With RPBE, we obtain for iridium substituted for aluminum at the coincidence interface of IrAl(110) and oxygen-terminated alpha-quartz SiO2(0001) (antisite coverage of 1 per 1.27 nm², lattice matching 10:6 (surface cells), θ = 0°, ε(SiO2) = 1.4%, -0.6%) (remark: the same calculation in r2SCAN missed its lab check; an idealized interface, with no sites tried inside the SiO2; the partner has distorted; the conductor would break within itself first; the fracture surfaces are metastable; the bare oxygen-rich face may have a lower form) a change in work of separation per antisite atom from the Rice–Wang model, antisite on the IrAl fracture surface, negative for embrittlement of -0.89 eV.
Calculations on the Co_Si substitutional defect at the coincidence-site-lattice interface of Si-terminated CoSi2(111) and Ti(0001) (a single antisite atom per 0.86 nm², 7:12 in-plane cell ratio, misoriented by 10.9°, Ti strained -2.2%/-2.2%) with r²SCAN (remark: this method missed its lab check; an idealized interface, with no sites tried inside the Ti; the partner has distorted; the host has moments that may be an artifact; the interface was relaxed in a higher electronic state; the conductor would break within itself first) yield an antisite-induced change in work of separation (Rice–Wang, per atom, antisite on the Ti fracture surface, negative if embrittling) of 0.71 eV and a change in the work of separation per area (antisite atom on the Ti fracture surface) of 0.13 J/m².